DFT results

According to PBE, a two-dimensional crystal of Hf3S4Se2 has an ionization energy of 5.95 eV.

According to PBE, a two-dimensional crystal of GaS (isotropic in-plane strain of +3%) has an ionization energy of 6.04 eV.

At the PBE level, a sheet of SnSe (+2% biaxial strain in its plane) (remark: doubtful: the k-points may have missed a band edge, or a crossing of bands) shows an ionization energy of 4.40 eV.

According to PBEsol, a two-dimensional crystal of HfZrS4 (isotropic in-plane strain of +1%) has an ionization energy of 6.41 eV.

At the PBE level, a two-dimensional crystal of HfZrO3Te (ε = +2% along the shortest lattice translation, zero transverse strain) (remark: doubtful) shows an ionization energy of 5.05 eV.

At the r2SCAN level, a two-dimensional crystal of GeCrTe3 shows an ionization energy of 5.05 eV.

According to PBE, a two-dimensional crystal of TiZr2S4Se2 has an ionization energy of 5.82 eV.

According to MS2, a two-dimensional crystal of WMoS2Te2 (isotropic in-plane strain of +4%) (remark: doubtful) has an ionization energy of 5.27 eV.

At the PBE level, a two-dimensional crystal of MoS2 shows an ionization energy of 5.94 eV.

At the PBEsol level, a two-dimensional crystal of Bi2Sb2SeS3Te2 (remark: doubtful) shows an ionization energy of 5.66 eV.

At the PBEsol+D3 level, a two-dimensional crystal of Sn4S5Se3 (remark: doubtful) shows an ionization energy of 6.15 eV.

According to PBEsol, a two-dimensional crystal of BaSn3O4 (in the unit cell of PbSn3O4) (remark: doubtful) has an ionization energy of 3.07 eV.